Formula; Symmetry; Case; Method; Remark; Highest-frequency Γ mode without LO–TO splitting [cm⁻¹]
cesium auride; Pm-3m; at 4 GPa; PBEsol; without LO-TO splitting; 84
Sc3IrGaAl2SnGe; Ima2; -; PET-OMat-S (machine-learned potential); without LO-TO splitting; 348
ordered GaTe0.5Se0.5; P-6m2; -; r2SCAN+D3(BJ); without LO-TO splitting; 301
BiGa3N4; Pmm2; -; PBEsol; without LO-TO splitting; 650
CdZnTe2; R3m; -3% biaxial strain in the (0001) plane, other dimensions held; PET-OMat-S (machine-learned potential); without LO-TO splitting; 178
ErAlH6; R-3m; -; SevenNet-l3i5 (machine-learned potential); without LO-TO splitting; 1772
MoCoSi; Pnma; -; PET-OMat-S (machine-learned potential); without LO-TO splitting; 428
Ni3B2; Imma; -; PET-OMat-S (machine-learned potential); without LO-TO splitting; 721
Pt2NiAl3; P-4m2; -; EAM (force field); without LO-TO splitting; 294
C19H15NO6S4; P-1; at 0.5 GPa; HSE06+D3(BJ); "doubtful: the cell isn't fully relaxed; without LO-TO splitting"; 3239
AlB2-type magnesium diboride; -; -; r2SCAN; without LO-TO splitting; 708
RbYBiH; R3m; -; PET-OMAD-S (machine-learned potential); without LO-TO splitting; 1171
Ti2Nb6C4AsP3; Cm; -; SevenNet-0 (machine-learned potential); without LO-TO splitting; 512
Zr2GeC MAX phase; -; -; PET-OMat-S (machine-learned potential); without LO-TO splitting; 548
ordered SnCd1.5Hg1.5SeTe3; P1; -; MACE-MPA-0 (machine-learned potential); without LO-TO splitting; 151
Lu2S2Te; P-3m1; -; PET-OMat-S (machine-learned potential); without LO-TO splitting; 281